HSE predicts that a (110)-oriented surface of orthorhombic tridymite (SiO2) [C222_1] (13.2 Å film) has an electron affinity of 4.4 eV. In the lab, SiO2 (amorphous) shows an electron affinity of 0.9 eV (298 K).
HSE06@PBE gives the GaAl5P2As4(010) surface [Cm] (6.0 Å film) an electron affinity of 4.7 eV.
GGA-PBEsol predicts that a film, in (001) orientation, of NaAsF6 (about 8 Å thick (on the ordered crystal's own axes), with Cl for the outermost F) has an electron affinity of 4.5 eV.
optB88-vdW gives a two-dimensional (2D) nanosheet of TiSn2S6 [C2/m] (1 layer) an electron affinity of 6.1 eV.
HSE06@PBE predicts that the rutile-type MgH2(001) surface (9.0 Å film) has an electron affinity of 1.7 eV.
r²SCAN gives a two-dimensional (2D) nanosheet of GeBiSbTe4 (remark: doubtful) an electron affinity of 4.6 eV.
GGA-PBE predicts that a two-dimensional (2D) nanosheet of MoSe2 has an electron affinity of 3.7 eV.
AM05 predicts that the ordered In0.8Ga0.2P0.2As0.8(100) surface [I-4m2] (8.4 Å film) has an electron affinity of 3.8 eV.
LDA predicts that a two-dimensional (2D) nanosheet of CdI2-type HfS2 (5 layers) has an electron affinity of 5.6 eV.
GGA-PBE gives a neutral Te-on-S antisite (site 1 of 2) in a sheet of In4TeSeS2 (32-atom cell) (remark: doubtful) an electron affinity of 4.4 eV.
GGA-PBE gives the ordered Mg2Si0.5Ge0.5(11-20) surface [R-3m] (4.5 Å film) an electron affinity of 3.4 eV.
LAK predicts that a two-dimensional (2D) nanosheet of PbC2O4 [P-1] (2 layers) has an electron affinity of 2.6 eV.
GGA-PBE gives a sheet of WMoS4 [Pmmn] (2 layers) an electron affinity of 4.1 eV.
HSE06@PBE predicts that the ZB GaAs(110) surface (6.1 Å film) has an electron affinity of 4.4 eV. Experimentally, it has an electron affinity of 4.07 eV (single crystal, (110) face, photoelectric threshold minus gap).
SCAN predicts that the Te(0001) surface [P3_121] (6.0 Å film) has an electron affinity of 5.2 eV. When Te (P3121) is measured, the electron affinity is 4.44 eV (298 K).
GGA-PBE predicts that the (001) surface of AlTaO4 [P2/c] (4.9 Å film) has an electron affinity of 4.0 eV.